First-principles data

With r²SCAN, we obtain for Al2(Se2O5)(SeO3)2 (space group Pc) (at 300 K) an ω at 50% κph accumulation of 43 cm-1 and an ω at 90% κph accumulation of 134 cm-1.
Calculations on pyrite-type stannic oxide (at T = 600 K) with r²SCAN yield an ω at 50% κph accumulation of 89 cm-1 and an ω at 90% κph accumulation of 237 cm-1.
Calculations on tetragonal ZnV₂O₄ (space group No. 88) (at T = 600 K) with r2SCAN+U yield an ω at 50% κph accumulation of 72 cm-1 and an ω at 90% κph accumulation of 209 cm-1.
Calculations on monoclinic La₄N₂Te₂S (space group No. 12) (at T = 300 K) with r2SCAN+rVV10 yield an ω at 50% κph accumulation of 55 cm-1 and an ω at 90% κph accumulation of 142 cm-1.
Calculations on trigonal SrTiIrO₆ (space group No. 149) (at T = 300 K) with r²SCAN yield an ω at 50% κph accumulation of 55 cm-1 and an ω at 90% κph accumulation of 131 cm-1.
With r2SCAN+rVV10, we obtain for AgInSiSe4 (space group I-4) (at 300 K) an ω at 50% κph accumulation of 23 cm-1 and an ω at 90% κph accumulation of 60 cm-1.
With r²SCAN, we obtain for orthorhombic cerium thioborate (space group No. 33) (at T = 600 K) an ω at 50% κph accumulation of 40 cm-1 and an ω at 90% κph accumulation of 101 cm-1.
Calculations on monoclinic MgNiFe₄O₈ (space group No. 12) (at T = 300 K) with r2SCAN+U yield an ω at 50% κph accumulation of 77 cm-1 and an ω at 90% κph accumulation of 181 cm-1.
With r²SCAN, we obtain for orthorhombic disodium tellurate (space group No. 60) (at T = 300 K) an ω at 50% κph accumulation of 71 cm-1 and an ω at 90% κph accumulation of 406 cm-1.
Calculations on cubic PdSnS (space group No. 198) (at T = 600 K) with r²SCAN yield an ω at 50% κph accumulation of 47 cm-1 and an ω at 90% κph accumulation of 89 cm-1.
Calculations on rhombohedral K₃SbSeS₃ (space group No. 161) (at T = 300 K) with r2SCAN+rVV10 yield an ω at 50% κph accumulation of 40 cm-1 and an ω at 90% κph accumulation of 143 cm-1.
Calculations on Ca3Mn2Si3O12 (space group I41/a) (at 300 K) with r2SCAN+U yield an ω at 50% κph accumulation of 62 cm-1 and an ω at 90% κph accumulation of 250 cm-1.